Computed values

## the reaction CH3CH2CH2C* → CH2CH2CH2C* + H* on Ir(111)
RPBE//rev-vdW-DF2 results
remark: not checked against measurements
reaction energy at infinite separation of the adsorbed species: 0.39 eV

## methylated amorphous SiO2 (a model of SiOCH), with 2.8 Si-CH3 and 1.4 OH per nm², reaction O-H* + Ru(dmpd)2 → O-Ru(dmpd)* + Hdmpd (Ru(dmpd)2 = bis(2,4-dimethylpentadienyl)ruthenium) at a full inhibitor layer of bis(dimethylamino)dimethylsilane (bound by SiMe2(NMe2)2 + H* → SiC4H12N* + C2H7N; 0.7 per nm²), 1.45 nm² cell
optB88-vdW//r2SCAN+rVV10 results
remark: not checked against measurements; a higher saddle may lie on the way; from a constrained structure, not a true saddle; one patch of a glass that a learned potential made; the slab may have a lower form; the true top may be higher
saddle-point energy relative to the isolated reactants: 1.90 eV
activation energy Ea referenced to the adsorbed state: 2.88 eV
increase in TS energy caused by the inhibitor, relative to the uninhibited surface, each at its best site: 1.73 eV

## a-In–Ga–Zn–O with cation ratio In:Ga:Zn = 2:1:1, Zn atom (bonded to 4 O; 3.07 Å from the defect) at interstitial H (charge -1; as a hydroxyl; nearest metals Ga at 2.5 Å, Ga at 2.6 Å, In at 2.8 Å, Ga at 3.1 Å and Ga at 3.1 Å)
HSE06 on r2SCAN geometries results
remark: such values missed their lab check; a learned potential made the glass; it may ionize in a larger cell; metals trap two of the electrons, and in HSE06 such forms are almost never as stable as charge +1; includes a lasting rearrangement of the glass
C_Q(⁶⁷Zn): 20.0 MHz

## bare AlN(10-10), C atom (bonded to 2 C and N) of intact adsorbed aniline, coverage 1.08 per nm²
HSE06 ΔSCF on r2SCAN+rVV10 geometries results
remark: its lab check passed, but had no case like this; less sure, as electrons probably drifted into a level that the hole pulls down
carbon 1s ionisation energy referred to the adsorbate-free surface's vacuum level after calibration against a single measured line: 291.66 eV